DFT results

fourth TS on the aqueous pathway for HF2⁻-induced Si–O bond cleavage in the Si(OSiH3)F2–OSiH3 cluster representing SiO2, 4 further explicit waters, etchant at 1 mol/L, associative path; at this point: Si-O breaks / B3LYP-D4/C-PCM / Si-O bond distance (bond to the leaving group) 2.580 Å / magnitude of the imaginary vibrational frequency 67 cm-1